First-principles data

According to transition-state theory on HSE06-D3(BJ)//r²SCAN+rVV10, the reaction FC6H4NH2 → C6H5FN* + H* (by N-H scission, opening one of the surface's Si-O bonds) on a-SiO2 slab with 4.1 surface OH per nm² (1.45 nm² supercell, gas pressure 10 Pa) (remark: r2SCAN+rVV10 missed its lab check on sticking probabilities; one patch of a glass that a learned potential made; the slab has a lower form; with estimated vibrations) has a log10 of the rate constant of the reaction from the adsorbed state in s⁻¹ (250 °C) of -5.6.

At the transition-state theory on HSE06-D3(BJ)//r²SCAN+rVV10 level, the reaction Mo(CO)6 → Mo(CO)5* + CO at a full inhibitor layer of methanethiol (bound by MeSH + OH* → CH3S* + H2O; 4.5 per nm²), less one molecule per cell, on a-Al2O3 slab with 7.2 surface OH per nm² (1.11 nm² supercell, gas pressure 10 Pa) (remark: not checked against measurements; from a constrained structure, not a true saddle; one patch of a glass that a learned potential made; the slab has a lower form; with estimated vibrations) shows a log10 of the rate constant of the reaction from the adsorbed state in s⁻¹ (250 °C) of -11.3.

According to transition-state theory on ωB97M-V//r²SCAN+rVV10, the reaction Mo(CO)6 → MoC6O6(NH2)* (in which the surface's Si-N bond parts, with what it took from the surface in brackets) at a full inhibitor layer of acetic acid (bound by AcOH + NH2* → C2H3O2* + NH3; 4.3 per nm²), less one molecule per cell, on a-Si3N4 slab terminated by NH2 (4.3 nm⁻²) and NH (4.3 nm⁻²) (1.16 nm² supercell, gas pressure 10 Pa) (remark: not checked against measurements; its edge-sharing tetrahedra may be unusually reactive; one patch of a glass that a learned potential made; the slab has a lower form; with estimated vibrations) has a log10 of the rate constant of the reaction from the adsorbed state in s⁻¹ (250 °C) of -5.0.

According to transition-state theory on optB88-vdW//r²SCAN+rVV10, the reaction O-H* + MoO2Cl2 → O-MoO2Cl* + HCl at a full inhibitor layer of butanethiol (bound by BuSH + OH* → C4H9S* + H2O; 3.3 per nm²) on a-HfO2 slab with 6.7 surface OH per nm² (1.19 nm² supercell, gas pressure 10 Pa) (remark: not checked against measurements; from a constrained structure, not a true saddle; one patch of a glass that a learned potential made; the top may be a constrained point on the way into the layer; with estimated vibrations) has a log10 of the rate constant of the reaction from the adsorbed state in s⁻¹ (400 °C) of 5.7.

According to transition-state theory on rev-vdW-DF2//r²SCAN+rVV10, the reaction Hf(NEtMe)4 → Hf(NEtMe)3* + NEtMe* (Hf(NEtMe)4 = tetrakis(ethylmethylamido)hafnium) at a full inhibitor layer of 3-hexyne (bound by hexyne → C6H9* + ½ H2; 3.4 per nm²), less one molecule per cell, on pristine W(110) (1.48 nm² supercell, gas pressure 10 Pa) (remark: not checked against measurements; from a constrained structure, not a true saddle; with estimated vibrations) has a log10 of the rate constant of the reaction from the adsorbed state in s⁻¹ (250 °C) of -37.6.